Simulation summary

Task: estimate the harmonic transition-state theory on RPBE//rev-vdW-DF2 result for the surface reaction Sc(CH3CH(CH2)CH3)I2(ads) → ScI2(ads) + CH3CH(CH2)CH3(ads) on Al3Sc(111) with mixed Al/Sc termination (remark: the saddle is mainly another motion than the bond's breaking).
Answer: log10 of the forward rate constant in s⁻¹ at 200 °C 4.1, log10 of the forward rate constant in s⁻¹ at 300 °C 5.5, log10 of the forward rate constant in s⁻¹ at 400 °C 6.5 and common logarithm of the rate constant of the back reaction in s⁻¹ per site, at 300 °C and unit coverages 7.9

Task: estimate the scalar-relativistic r2SCAN result for an isolated pair of neutral F and Hf atoms (lowest electronic state found, positive if the Hf end is positive).
Answer: dipole at 0.2 Å internuclear separation -1.06 D, dipole at 0.25 Å internuclear separation -1.68 D, dipole at 0.3 Å internuclear separation -2.34 D, dipole at 0.35 Å internuclear separation -0.33 D, dipole at 0.4 Å internuclear separation 0.19 D and dipole at 0.45 Å internuclear separation 1.34 D

Task: estimate the DD-RSH-CAM result for As on C's site in Si2CN4 (Aea2) (remark: a lower state may be missing; this method missed its lab check).
Answer: (0/-) defect level above the top of the valence band 2.89 eV and (0/-) defect level below the bottom of the conduction band 4.58 eV

Q: What does r2SCAN+rVV10 give for Al-substituted polar orthorhombic Hf0.5Zr0.5O2 with Al on 6.25% of cation sites and 1.56% of the O sites vacant to compensate it (film orientation (001), +1% biaxial strain, Hf15Zr15Al2O63 simulation cell, one quasi-random structure)?
A: The Bader charge of Al (average) is 2.59 e, the Bader charge of Hf (average) is 2.73 e, the Bader charge of Zr (average) is 2.69 e and the Bader charge of O (average) is -1.37 e.

Task: estimate the r²SCAN result for an O atom (bonded to 3 In and 1 Ga; 3.23 Å from the defect) at interstitial H (charge +1; as a hydroxyl; nearest metals Zn at 2.4 Å, In at 2.5 Å, In at 2.8 Å, Ga at 2.9 Å and Zn at 2.9 Å) in amorphous oxide with a metal composition of In:Ga:Zn = 1:3:2 (remark: such values missed their lab check; a learned potential made the glass).
Answer: C_Q(¹⁷O) -2.63 MHz and quadrupolar asymmetry parameter η_Q 0.61

Task: estimate the r2SCAN+rVV10 result for a C atom (in C9H9O3Ru; bonded to 2 H, C and Ru; C-C 1.43 Å, C-Ru 2.23 Å) of the adsorbed product of the step Ru(dmbd)(CO)3 → C9H9O3Ru* + H* (Ru(dmbd)(CO)3 dissociates at a C-H bond of one of the diene's methyls; dmbd = 2,3-dimethylbutadiene) on Ru(0001) with one hcp-bound O atom per four top-layer Ru atoms (2×2 periodicity) (coverage = 0.99/nm2) (remark: the product may have lower forms).
Answer: carbon–hydrogen bond length 1.08 Å and Δz above the uppermost heavy atom of the adsorbate-free surface 2.4 Å

Q: What does HSE06 give for an interstitial H atom (H_i) in α-quartz SiO2 (P3_221) (charge 0, spin 1/2, about C2 symmetry, nucleus: Si with 4 O at 1.61 Å, 3.62 Å from the atom with the most spin, mean of 2 alike) (remark: this charge is never the stable one; the isotropic part lacks core polarization)?
A: The ²⁹Si isotropic hf coupling (A_xx + A_yy + A_zz)/3 is -2.85 MHz and the axial spin-dipolar term b of the ²⁹Si A-tensor (A∥ = a_iso + 2b) is -0.43 MHz.

Q: What does optB88-vdW//r2SCAN+rVV10 give for bis(ethylbenzene)molybdenum adsorbed on a full inhibitor layer of bis(dimethylamino)dimethylsilane (bound by SiMe2(NMe2)2 → SiC4H12N* + C2H6N*; 1.1 per nm²), less one molecule per cell, on clean TiN(100) surface (in-plane cell area 1.78 nm²) (remark: not checked against measurements; a structure isn't fully relaxed)?
A: The non-dissociative adsorption energy (negative if bound) is -0.97 eV.

Task: estimate the HISS result for As on O's site in β-Ga2O3 (C2/m) (on the O site with 3 Ga neighbours at a mean 1.91 Å, net spin 1 μB at charge 0 and 0 μB at charge -1) (remark: one charge is never the lowest (negative U); such barriers missed their lab check, and real ones can be far lower).
Answer: classical electron capture barrier at charge 0 from the configuration coordinate diagram 0.08 eV and electron capture barrier from Marcus theory (initial charge state 0) 0.08 eV

Q: What does LDA give for scandium-doped wurtzite GaN (33.3% of cation sites) (zero stress, single Ga32Sc16N48 SQS, homogeneous polarization switching via the nonpolar h-BN-like phase) (remark: not checked against measurements)?
A: The ferroelectric switching barrier is 180.8 meV per formula unit and the total energy change on polarization reversal with the dopant configuration frozen is 0.6 meV per formula unit.

Task: estimate the RPBE result for diffusion of the Ti vacancy in bulk C54 TiSi2 (remark: the same calculation in r2SCAN missed its lab check).
Answer: diffusion barrier 3.57 eV

Task: estimate the r²SCAN result for an H atom (of a hydroxyl; nearest O at 0.970 and 2.40 Å; its O has In at 2.18 Å (which has 6 O), In at 2.18 Å (5 O), In at 2.57 Å (6 O)) at interstitial H (charge +1; as a hydroxyl; nearest metals In at 2.6 Å, In at 2.6 Å, In at 2.8 Å, In at 2.8 Å and In at 3.5 Å) in non-crystalline In2O3 (remark: such values missed their lab check, which had only other elements; a learned potential made the glass).
Answer: ²H NMR quadrupolar coupling parameter C_Q 0.292 MHz and quadrupolar asymmetry parameter η_Q 0.05

Q: What does r²SCAN give for an In atom (bonded to 5 O; 2.91 Å from the defect) at interstitial H (charge -1; as a hydroxyl; nearest metals Ga at 2.4 Å, Zn at 2.6 Å, In at 2.7 Å, Ga at 2.8 Å and In at 2.9 Å) in amorphous oxide with a metal composition of In:Ga:Zn = 3:2:1 (remark: such values missed their lab check, which had only other elements; a learned potential made the glass; it may ionize in a larger cell; metals trap two of the electrons, and in HSE06 such forms are almost never as stable as charge +1)?
A: The ¹¹⁵In C_Q is 106 MHz and the quadrupolar asymmetry parameter η_Q is 0.89.

Task: estimate the B2GP-PLYP-D3(BJ)//ωB97X-D3(BJ) result for dissociative electron ionisation of isolated AlCl2(NSi2H6) (products: AlCl2, rearranged NSi2H6⁺, 2 e⁻) (remark: not checked against measurements).
Answer: thermochemical reaction threshold ΔE(0 K) 10.56 eV

Q: What does ωB97X-D3(BJ) give for the gas-phase addition WO2Cl2 + SiH4 → WH(O)(SiH3O)Cl2?
A: The activation entropy ΔS‡ at 298 K and 1 bar for the singlet pathway from isolated reactants is -143.5 J/(mol K) and the ZPE contribution to ΔH‡ relative to the separated reactants on the singlet surface is 7.9 kJ mol⁻¹.

Task: estimate the r2SCAN + Landauer transport result for the Σ43 (761)[-111] symmetric tilt grain boundary in bcc Ta (remark: this method missed its lab check; may depend on the cell's size).
Answer: specific resistance (resistance × area) 0.499 fΩ m², mean reflection coefficient for electrons 46.1 % and conductance per area from the Landauer formula 0.9238 ×10¹⁵ S/m²

Q: What does GGA-PBEsol give for wurtzite-type ZnO containing 4.17 at.% substitutional selenium on an anion basis (relaxed lattice, Zn48O46Se2 simulation cell) (remark: not checked against measurements)?
A: The thickness-mode electromechanical coupling coefficient kt² is 6.6 %.

Task: estimate the DD-RSH-CAM result for a Sn dopant on a S site (Sn_S) in molybdenite (MoS2) (P6_3/mmc).
Answer: ZPL (e⁻ capture at q = 0) 0.82 eV, Franck-Condon shift d_FC for capture of an electron by a center of charge 0 0.15 eV, average phonon energy ⟨ħω⟩ for electron trapping at a defect of charge 0 25 meV, lower bound on the Huang–Rhys factor S for electron capture in charge state 0 6.0, classical electron capture barrier for charge state 0 0.76 eV and free-to-bound emission peak (radiative electron capture, initial q = 0) 0.67 eV

Task: estimate the r²SCAN result for an O atom (bonded to 3 In; 2.88 Å from the defect) at an O vacancy (charge +2; the missing O was bonded to 2 In and 1 Zn; nearest metals In at 1.9 Å, Zn at 2.0 Å, In at 2.2 Å, In at 3.0 Å and In at 3.2 Å) in amorphous In-Zn-O with In:Zn = 5:1 (remark: not checked against measurements; a learned potential made the glass; the structure isn't a minimum in HSE06; without the cell's charged background, about 0.2 eV higher per unit of positive charge; with the core hole its sign may differ).
Answer: O 1s BE shift (initial state only) vs. mean O BE of the defect-free film -0.15 eV and O 1s binding energy shift in the initial-state approximation, relative to the same atom without the defect 0.20 eV

Task: estimate the ωB97M-V//ωB97X-D3(BJ) result for the gas-phase ion-pair formation e⁻ + MoMe(CO)3 → Mo(CO)3⁺ + CH3⁻ + e⁻ (remark: not checked against measurements).
Answer: thermochemical reaction threshold ΔE(0 K) 9.42 eV

Q: What does optB88-vdW//rev-vdW-DF2 give for the chain-breaking step C6* → CCCC* + C2* on the Si-terminated NbSi2(10-12) slab (chain-C6: a chain of bare carbon atoms) (remark: the same calculation in rev-vdW-DF2 missed its lab check)?
A: The activation energy from the adsorbed reactant is 0.97 eV.

Q: What does GGA-PBEsol give for a 2-atom Ag cluster on monolayer WSe2 (unreacted with the surface) (remark: the same calculation in r2SCAN+rVV10 missed its lab check)?
A: The energy of the heaped or upright form less the flat-lying form is 0.00 eV.

Task: estimate the LAK + Landauer transport result for bcc Mo Σ33 (33.6°) asymmetric grain boundary (-2 -13 5)/(-3 -3 2) with an O interstitial (number 86 of 90 candidate sites, most stable first, ranked by a machine-learned force field, solute areal density 0.72 nm⁻²) (remark: the same calculation in r2SCAN missed its lab check on pure metals' clean boundaries).
Answer: RA_doped − RA_clean 0.13 fΩ m², specific resistance (resistance × area) 1.02 fΩ m², electron reflection coefficient R (mean), (-2 -13 5) side incidence 54.6 %, electron reflection coefficient R (mean), (-3 -3 2) side incidence 54.1 % and conductance per area from the Landauer formula 0.5351 ×10¹⁵ S/m²

Q: What does PBEsol ΔSCF on r2SCAN+rVV10 geometries give for a surface Hf atom (bonded to 7 O, and to O of the adsorbate; 3.7 Å below the adsorbate-free surface's top heavy atom) beside reacted HCOOH (split into CHO2 (on Hf) and H (on O)) on amorphous HfO2 with 6.7 OH per nm² (coverage 0.84 per nm²) (remark: its lab check passed, but had no case like this; one small patch, and a learned potential made the glass; other products may be lower; less sure for a transition metal in a compound)?
A: The Hf 4f7/2 binding energy shift relative to the substrate peak is 0.39 eV.

Q: What does harmonic transition-state theory on optB88-vdW//rev-vdW-DF2 give for the reaction Ir(Me-amd)* + H* → Ir* + HMe-amd* on Ir(111) (HMe-amd: N,N'-dimethylacetamidine, Me-amd: N,N'-dimethylacetamidinate) (remark: the same calculation in rev-vdW-DF2 missed its lab check on barriers; the saddle is only one stage's, and another may be higher; DFT didn't follow the whole path)?
A: The log10(k_f/s⁻¹) at 200 °C, per site at unit coverages is -2.5, the log10(k_f/s⁻¹) at 300 °C, per site at unit coverages is -0.1, the log10(k_f/s⁻¹) at 400 °C, per site at unit coverages is 1.6 and the common logarithm of the rate constant of the back reaction in s⁻¹ per site, at 300 °C and unit coverages is 8.2.

Q: What does PBE0-D3(BJ) give for the gas-phase reaction Nb(NtBu)(NEt2)3 + NH3 → Nb(NtBu)(NH2)(NEt2)2 + HNEt2 (remark: not checked against measurements)?
A: The 298 K reaction enthalpy is 8.5 kJ mol⁻¹ and the entropy of reaction at 298 K and 1 bar is 45 J/(mol K).

Task: estimate the r2SCAN+rVV10 result for GaN (wurtzite), Ge content 6.25% of cation sites, compensating cation vacancies 2.08% of cation sites (relaxed lattice parameters and positions (zero stress), one Ga44Ge3N48 SQS, no configurational averaging) (remark: not checked against measurements).
Answer: longitudinal sound velocity v_33^D 8.05 km/s

Task: estimate the B3LYP-D4/C-PCM result for the second transition state in the aqueous oxidation of the Si-H bond of Si(OSiH3)3-H (a cluster model of silicon's native oxide) by HO2⁻ (3 further explicit waters, etchant at 1 mol/L, multistep oxidation; at this point: H-O forms, Si-H breaks, O-O breaks and H transfer).
Answer: length of the Si–H bond to the leaving group 1.605 Å and imaginary frequency magnitude 636 cm-1

Task: estimate the RPBE//rev-vdW-DF2 result for the reaction CH3CH(CH)CH3* → CH3CH(C)CH3* + H* on Al/Co-terminated CoAl(110) (remark: not checked against measurements).
Answer: reaction energy at infinite separation of the adsorbed species -0.73 eV

Task: estimate the GGA-PBEsol result for an Au cluster of 6 atoms on θ-TaN(0001) with the next N layer fully replaced by NH (unreacted on the surface) (remark: the same calculation in r2SCAN+rVV10 missed its lab check; a larger cell may hold a lower, longer shape; an idealized termination).
Answer: energy of the heaped or upright form less the flat-lying form 0.03 eV

Q: What does RPBE on rescaled rev-vdW-DF2 geometries give for substitutional As at the Al site 2.2 Å below the Al/Rh-terminated RhAl(110) surface (remark: the same calculation in rev-vdW-DF2 missed its lab check on pure metals)?
A: The As-on-Al defect formation energy E_f (chemical potentials: gas-phase AsH3 − 3/2 H2 for As, elemental solid for Al) is 1.71 eV and the segregation energy relative to the equivalent site 4.3 Å below the surface (negative if this site is favored) is -0.52 eV.

Q: What does ωB97M-V//ωB97X-D3(BJ) give for the GeCl2 + PH3 dissociation channel of the isolated GeCl2(PH3) molecule (remark: not checked against measurements)?
A: The D_0 is 0.34 eV.